We ran transition-state theory on HSE06-D3(BJ)//r2SCAN+rVV10 with a CCSD(T) cluster correction on the reaction O-H* + SiMeCl3 → O-SiMeCl2* + HCl (first ligand exchange) on (101) surface of α-cristobalite SiO2 with 4.9 Q³ silanols per nm² (simulation cell of area 1.63 nm²) (remark: r2SCAN+rVV10 missed its lab check on barriers) and found that its base-10 logarithm of the forward reaction rate (s⁻¹ per vacant site) for the gaseous reactant at 1 Torr and 100 °C is -5.6, its base-10 logarithm of the forward reaction rate (s⁻¹ per vacant site) for the gaseous reactant at 1 Torr and 200 °C is -4.4, its base-10 logarithm of the forward reaction rate (s⁻¹ per vacant site) for the gaseous reactant at 1 Torr and 300 °C is -3.5, its base-10 logarithm of the forward reaction rate (s⁻¹ per vacant site) for the gaseous reactant at 1 Torr and 400 °C is -2.9, its log10 of the rate constant (s⁻¹) for reaction from the adsorbed state at 100 °C is -1.2 and its log10 of the rate constant (s⁻¹) for reaction from the adsorbed state at 200 °C is 1.5.
We ran r2SCAN+rVV10 on SiMeCl3 adsorbed on hydroxylated monoclinic HfO2(-111), with 2.3 terminal OH and 2.3 bridging OH per nm² (adsorbed as the whole molecule, 0.76 per square nanometre) (remark: at best metastable, as a reacted form is lower in r2SCAN+rVV10) and found that its E_def,surf is 1.40 eV, its E(adsorbate in adsorbed geometry) − E(relaxed free adsorbate) is 2.90 eV, its interaction energy of the deformed adsorbate and surface is -5.64 eV and its nonlocal vdW term of the adsorption energy is -0.49 eV.